Simulation summary

Calculations on the band of the antisymmetric Si-H stretch of SiH2 bonded to C and Ge (one mode per cell) at the reacting site after the step SiH3CH3(g) → SiH2CH3* + H* (at neighbouring atoms of two dimers in one row (bare Si and bare Ge)) on Si(001)-2×1 surface without adsorbates (simulation cell of 2.4 nm²) with r²SCAN+rVV10 (remark: the product may have lower forms) yield a harmonic vibrational frequency of 2214 cm-1, a ν$_{anh}$ (Morse estimate) of 2138 cm-1 and a harmonic frequency ω of the deuterated analog (D for H) of 1600 cm-1.